DFT results

AlB2-type manganese diboride (P6/mmm, No. 191), +1.5% [1-100] uniaxial strain, lateral dimensions fixed by PBEsol+DMFT -> largest persistent d-electron local moment in the paramagnet 1.843 μ_B, instantaneous d-shell moment (maximum over sites) 2.520 μ_B
intermetallic TaAl (I4_1/amd, No. 141) by optB86b-vdW -> heat of formation -0.2 eV per atom [measured: TaAl (phase not stated): formation enthalpy -19.2 kcal/mol (298 K)]
intermetallic HfPt2 (Cmcm, No. 63) by AM05 -> heat of formation -1.0 eV per atom
BaTiP2S8 (P-3, No. 147), (0001)-plane biaxial strain: +3% by vdW-DF-C09 -> energy difference ΔE with respect to the unstrained lattice 11.82 meV per atom, avg. in-plane stress (+ = tension) 2.836 GPa
Ti2CS (R3m), on the lattice of Hf2CS by OFR2 -> calculated energy band gap 0.0 eV [measured: unstrained Ti2CS (MAX phase, P63/mmc): band gap 0 eV (a metal, no gap)]
Ba2SrIn (P4/mmm) by LDA -> electronic density of states near the Fermi level (within about 0.2 eV) 1.020 states/eV per atom, Fermi-surface average of vF 2.741 10⁵ m/s
intermetallic Co2FePb (Fm-3m, No. 225) by AM05 -> electronic density of states near the Fermi level (within about 0.2 eV) 1.438 states/eV per atom, Fermi-surface average of vF 1.741 10⁵ m/s, spin polarisation of the electronic states near the Fermi level -73.78 %, largest on-site spin moment 2.887 μ_B
intermetallic Hf2ZrTa3Fe6 (Cmmm, No. 65) by PET-OMat-S (machine-learned potential) -> compression modulus 174 GPa
Ir4GeSi (P4/mmm, No. 123) by HSE06 -> heat of formation -0.4 eV per atom
Y4ZrTiZn6 (C2/m) by SevenNet-l3i5 (machine-learned potential) (remark: without LO-TO splitting) -> top zone-centre optical mode 177 cm^-1
intermetallic LaFeCo2 (C2/m, No. 12) by HSE12 (remark: doubtful) -> volume 20 A^3/atom
intermetallic MgIr2Sn2 (P-3m1, No. 164) by HISS -> softest optical mode frequency at q = 0 (negative if unstable) 86.91 cm^-1
SrCa5O6 (C2/m), -1.5% biaxial strain in the (001) plane, other dimensions held by LDA -> calculated minimum direct band gap 3.576 eV
CsRbLi2Zn2S4 (C2) by optB88-vdW -> electron effective mass 0.29 m₀
BaMg2P2O8 (R-3) by PET-OMat-S+D3(BJ) (machine-learned potential) -> volume 12 A^3/atom
V4CN (C2/m, No. 12) by r²SCAN -> electronic density of states near the Fermi level (within about 0.2 eV) 0.568 states/eV per atom, unscreened plasma energy averaged over polarisation directions 4.190 eV, orientation-averaged ρλ product 11.02 10⁻¹⁶ Ω m²